First-principles data

According to DFT-r2SCAN, a disordered solid solution of V0.25Sc0.75B2 [P6/mmm, hexagonal] has a ΔHf of -0.87 eV atom⁻¹.
According to DFT-HSE06, a random alloy of Sb1.25Y0.75S3 [Pnma] has a computed fundamental gap including spin–orbit effects of 2.19 eV.
According to r²SCAN+rVV10, the (112) surface of In2SbAs [P-4m2] (ending in In2SbAs over In2SbAs) has a mean tensile surface stress (τ11 + τ22)/2 of 0.5 N/m.
According to DFT-r2SCAN, the (001) surface plane of monoclinic Ba3Cu2Ag4 intermetallic [C2/m, monoclinic] (outermost layer Ag, subsurface Ba) has a mean tensile surface stress (τ11 + τ22)/2 of 0.3 N/m.
At the r²SCAN with HSE06 band edges level, Sn on In's site in InN [F-43m] (in equilibrium with the phases into which the crystal would decompose) (remark: further charges may be stable; Its formation energy is below zero at every Fermi level, so either the crystal takes up this defect in bulk, or a competing phase that would limit it isn't listed) shows a defect formation energy with EF halfway between the VBM and CBM of -1.11 eV.
According to DFT-HSE06, the (310) surface of Cu2SiSe2S [Cmc21] (ending in Se (out of SiSe2S) over Cu, SiSeS (out of SiSe2S) and Cu, from the bulk band edges) has an electron affinity of 3.78 eV.
At the DFT-HSE06 level, C on Si's site next to Ga on Si's site in α-quartz SiO2 [P3221] (remark: the host may rearrange around C_Si–Ga_Si(+1)) shows a binding energy (positive means attraction) for Fermi energy at the valence band edge of 0.74 eV.
At the r²SCAN with HSE06 band edges level, Pt on Zn's site in La2ZnPtO6 [P21/c] (in the growth that favours it most) (remark: further charges may be stable) shows a defect formation energy with EF halfway between the VBM and CBM of 1.60 eV.
According to r²SCAN+rVV10, the (0001) surface plane of trigonal barium magnesium antimonide (BaMg2Sb2) [P-3m1, trigonal] (outermost layer half a plane of Ba, subsurface Sb, from the bulk band edges) (remark: The ionisation energy lies outside the usual range, so it may be wrong) has a valence band maximum below the vacuum level of 1.72 eV.
According to DFT-r2SCAN, the (10-10) surface of NiAs-type CrSb [P63/mmc] (ending in Sb over 2 Cr) has a vertical relaxation of surface antimony (negative towards the centre of the slab) of -0.09 angstrom.
At the r²SCAN with HSE06 band edges level, N at the O position (N_O) in hexagonal silver copper gallium oxide (AgCuGa2O4) [P-6m2, hexagonal] (at (0, 0, 0.18), Wyckoff 2g, synthesis conditions most conducive to this defect) (remark: further charges may be stable) shows a defect formation energy with EF halfway between the VBM and CBM of 3.47 eV.
According to r²SCAN with HSE06 band edges, Li on Mg's site in LiMg4Os2H13 [P63/mmc] (site 4f at 1/3 2/3 0.55, in equilibrium with the phases into which the crystal would decompose) (remark: further charges may be stable) has a formation energy in the +1 charge state with the Fermi level at the valence band maximum of 0.50 eV and a formation energy in the -1 charge state with the Fermi level at the valence band maximum of 3.34 eV.